1. PtO₂, atomically thin sheet: LDA E_vac − E_CBM 5.37 eV
2. rhombohedral ordered Sc₀.₅In₀.₂₅Al₀.₂₅N (R3̄m), -2% uniaxial strain along [0001]: PBEsol lattice parameter a 3.157 Å, c-axis length 29.76 Å, mass density 5.579 g/cm^3, mean nearest-neighbour distance 2.182 Å, minimum first-shell distance around Sc 2.199 Å, maximum first-shell bond length around scandium 2.221 Å
3. rhombohedral Ti₄WC₅ (R3̄m), +1.6% biaxial strain in the (0001) plane, other dimensions held: PBE density of electronic states g(E) within roughly 0.2 eV on either side of the Fermi level 0.266 states/eV per atom, strain energy per atom 10.36 meV per atom, mean biaxial stress (tension positive) 9.941 GPa
4. rhombohedral TaCu (R3̄m), +2.25% biaxial strain in the (0001) plane: ADP (force field) (remark: doubtful: it relaxed to a cell whose proportions differ from the given one's by over 8%) atomic volume 16.5 Å³/atom
5. orthorhombic ordered Sn₀.₇₅Ge₀.₂₅O₂ (Cmmm): PBE hole effective mass mh* harmonically averaged over directions 1.519 m0
6. trigonal YIn₂N₃ (P3̄m1): PBEsol electron band mass 0.12 m0
7. orthorhombic SnTiO₄ (Cmmm): PBE formation enthalpy -2.32 eV atom⁻¹
8. tetragonal Fe₂CoPd (P4/mmm), on the lattice of Fe2CoNi: PBEsol magnetic moment per atom 1.40 Bohr magnetons per atom